Computed values

* tetragonal Sr₂Au₂Bi (P4/mbm, #127): r2SCAN+rVV10 bandgap calculated with spin–orbit coupling (SOC) 0.00 eV
* cubic Pd₇Bi (Fm3̄m, #225): r2SCAN bandgap calculated with spin–orbit coupling (SOC) 0.00 eV
* hexagonal PaRuP (P6̄m2, #187): HSE06 bandgap calculated with spin–orbit coupling (SOC) 0.00 eV
* ThSnS (P4/nmm): r2SCAN bandgap calculated with spin–orbit coupling (SOC) 0.00 eV
* orthorhombic In₃Se (Imma, #74): HSE06 bandgap calculated with spin–orbit coupling (SOC) 0.00 eV
* tetragonal Ba₂RhPt₃Ge₄ (P4̄m2, #115): r2SCAN bandgap calculated with spin–orbit coupling (SOC) 0.00 eV
* hexagonal Co₄NiPt (P6/mmm, #191): r2SCAN bandgap calculated with spin–orbit coupling (SOC) 0.00 eV
* rhombohedral PtBi₂Se (R3̄m, #166): HSE06 bandgap calculated with spin–orbit coupling (SOC) 0.00 eV
* tetragonal YCuAuGe₂ (I4̄m2, #119): r2SCAN bandgap calculated with spin–orbit coupling (SOC) 0.00 eV
* LaIrPdAs2 (P4/nmm): HSE06 bandgap calculated with spin–orbit coupling (SOC) 0.00 eV
* YAuSi (P63/mmc): r2SCAN bandgap calculated with spin–orbit coupling (SOC) 0.00 eV
* TbPtSn (P-62m): r2SCAN (remark: 4f levels left out) bandgap calculated with spin–orbit coupling (SOC) 0.00 eV
* tetragonal Cs₂Lu₂Sb₂S (I4/mmm, #139): r2SCAN+rVV10 bandgap calculated with spin–orbit coupling (SOC) 0.00 eV
* orthorhombic Ag₂InSe₃ (Fdd2, #43): HSE06 bandgap calculated with spin–orbit coupling (SOC) 0.00 eV
* Rb2ScPaS4 (P2/m): r2SCAN+rVV10 bandgap calculated with spin–orbit coupling (SOC) 0.00 eV
* Ni2RhPt (I4/mmm): r2SCAN bandgap calculated with spin–orbit coupling (SOC) 0.00 eV
* monoclinic Ca₄Mg₃Ir₂ (C2/m, #12): r2SCAN bandgap calculated with spin–orbit coupling (SOC) 0.00 eV
* Te (C2/m): HSE06 bandgap calculated with spin–orbit coupling (SOC) 0.00 eV; vs measured: Te (P3121): band gap = 0.34 eV (crystalline Te)
* Pt4AuP (C2/c): r2SCAN bandgap calculated with spin–orbit coupling (SOC) 0.00 eV
* cubic ScTiRhPt (F4̄3m, #216): r2SCAN bandgap calculated with spin–orbit coupling (SOC) 0.00 eV
* Y2Bi2O (C2/m): HSE06 bandgap calculated with spin–orbit coupling (SOC) 0.00 eV
* orthorhombic Ta₃WSe₂S₆ (Imm2, #44): r2SCAN+rVV10 bandgap calculated with spin–orbit coupling (SOC) 0.00 eV
* Mg3Au2Bi (P4/mmm): r2SCAN bandgap calculated with spin–orbit coupling (SOC) 0.00 eV
* tetragonal MgNiBi (P4/nmm, #129): r2SCAN bandgap calculated with spin–orbit coupling (SOC) 0.00 eV